First-principles data

revTPSS gives Fe_i in Zr3Cu4Ge6 [I4/mmm] a binding energy of one added Fe atom of 0.13 eV, a volume that one added Fe atom takes up of 9.2 Å³ and a change of the cell's net moment with one Fe atom added of 0.00 μB.